revPBE predicts that ordered Sn0.125Si0.875C (space group Pm, no. 6) (biaxially strained by +1.5% in the (001) plane) has a hole effective mass (harmonic mean over directions) of 0.674 m₀.
DFT-r2SCAN predicts that RbCa4AsO3 (space group P-6m2, no. 187) has a hole effective mass (harmonic mean over directions) of 2.226 m₀.
DFT (LDA) predicts that MgGeO3 (space group I4/mcm) (remark: doubtful) has a hole effective mass (harmonic mean over directions) of 2.136 m₀.
PW91 predicts that a sheet of SnBrI has a hole effective mass (harmonic mean over directions) of 1.081 m₀.
PBE+D3(BJ) gives MgZn6O7 (space group Imm2) (+2% biaxial strain in the (001) plane) a hole effective mass (harmonic mean over directions) of 0.546 m₀, a strain energy per atom of 1.941 meV atom⁻¹ and an average in-plane stress (tensile positive) of 1.377 GPa.
DFT-PBEsol predicts that ordered Ga0.75Al0.25Sb (space group Pmm2, no. 25) (-0.75% [010] uniaxial strain) (remark: doubtful: the gap is so narrow that the bands may be inverted) has a hole effective mass (harmonic mean over directions) of 0.057 m₀.
PBE+D3 gives ordered SnS1.75Se0.25 (space group R3m, no. 160) (remark: doubtful) a hole effective mass (harmonic mean over directions) of 1.095 m₀.
DFT-PBEsol gives Sr2InPO6 (space group Fm-3m, no. 225) (remark: doubtful) a hole effective mass (harmonic mean over directions) of 1.043 m₀.
DFT-PBE gives cubic perovskite sodium metatantalate (remark: doubtful) a hole effective mass (harmonic mean over directions) of 1.665 m₀.
GLLB-SC predicts that ordered Sc0.75In0.25N (space group C2/m, no. 12) (biaxially strained by -1.5% in the (001) plane) has a hole effective mass (harmonic mean over directions) of 0.736 m₀.
PBE+D3 predicts that ordered Sn0.75Ge0.25S2 (space group P2/m, no. 10) (using the Sn3GeSe8 cell parameters) (remark: doubtful) has a hole effective mass (harmonic mean over directions) of 0.507 m₀.
DFT-PBEsol predicts that Sc5In2N7 (space group C2/m) (-2.25% biaxial strain in the (001) plane, other dimensions held) (remark: doubtful) has a hole effective mass (harmonic mean over directions) of 0.595 m₀.
PBEsol+D3 predicts that Zn4GeSiO8 (space group I-4, no. 82) (+2% [110] uniaxial strain) (remark: doubtful) has a hole effective mass (harmonic mean over directions) of 3.229 m₀.
PW91 gives Li2AgCl3 (space group Immm, no. 71) (biaxially strained by +1.6% in the (100) plane) (remark: doubtful) a hole effective mass (harmonic mean over directions) of 1.343 m₀.
LDA+U predicts that Pb3ZrTi2O9 (space group Cmmm, no. 65) (remark: doubtful) has a hole effective mass (harmonic mean over directions) of 0.487 m₀.
PBE+D3(BJ) gives PbSiCl6 (space group P312, no. 149) (shear strain of +1.5% between the [11-20] and [0001] directions) (remark: doubtful) a hole effective mass (harmonic mean over directions) of 2.730 m₀.
PBEsol+D3 gives ordered SnS0.5Se1.5 (space group C2/m, no. 12) (biaxially strained by -1% in the (100) plane) (remark: doubtful) a hole effective mass (harmonic mean over directions) of 0.436 m₀.
DFT (LDA) predicts that LiAsSe2 (space group Cm, no. 8) has a hole effective mass (harmonic mean over directions) of 0.270 m₀.
DFT-PBE gives GeZrO4 (space group P-4m2, no. 115) (remark: doubtful) a hole effective mass (harmonic mean over directions) of 1.629 m₀.
DFT-PBE predicts that a nanosheet of ordered WSe1.5Te0.5 (uniaxially strained in-plane by +2.25%, normal to a shortest lattice vector, remaining dimensions unchanged) (remark: doubtful: the k-points may have missed a band edge, or a crossing of bands) has a hole effective mass (harmonic mean over directions) of 0.439 m₀.
DFT (LDA) gives Sr2BiNbO6 (space group Pmm2, no. 25) (remark: doubtful) a hole effective mass (harmonic mean over directions) of 1.137 m₀.
PW91 predicts that wurtzite tin monocarbide (space group P63mc, no. 186) (biaxially strained by -0.75% in the (0001) plane) has a hole effective mass (harmonic mean over directions) of 0.217 m₀.
DFT-r2SCAN predicts that YSc2GaN4 (space group C2/m, no. 12) (ε = -3.6% along [001], all other strain components zero) has a hole effective mass (harmonic mean over directions) of 0.315 m₀.
DFT-PBE gives TaNbO5 (space group Pmc21) (-2.25% biaxial strain in the (001) plane, other dimensions held) (remark: doubtful: a control may not isolate what it is meant to, or may not be quite as described) a hole effective mass (harmonic mean over directions) of 4.199 m₀.